ZrS2 [P63mc], holes / r²SCAN + SOC (remark: The undoped crystal's own electrons and holes change the coefficient by 10 μV/K or more up to 10¹⁸ per cm³ at 900 K, and the second set's often at heavier doping and lower temperature too. Those values hang on the gap, and on giving electrons and holes the same relaxation time. r2SCAN usually makes a gap too narrow. HSE06 gives these bands a gap of 1.77 eV) / thermoelectric power at 300 K and a carrier density of 1e+18 cm⁻³ 594 uV/K / thermoelectric power at 300 K and a carrier density of 1e+19 cm⁻³ 395 uV/K / thermoelectric power at 300 K and a carrier density of 1e+20 cm⁻³ 197 uV/K / thermoelectric power at 300 K and a carrier density of 1e+21 cm⁻³ 53 uV/K
In2S3 [Cmc21], holes / HSE06 + SOC / thermoelectric power at 900 K and a carrier density of 1e+18 cm⁻³ 790 uV/K / thermoelectric power at 900 K and a carrier density of 1e+19 cm⁻³ 591 uV/K / thermoelectric power at 900 K and a carrier density of 1e+20 cm⁻³ 393 uV/K / thermoelectric power at 900 K and a carrier density of 1e+21 cm⁻³ 196 uV/K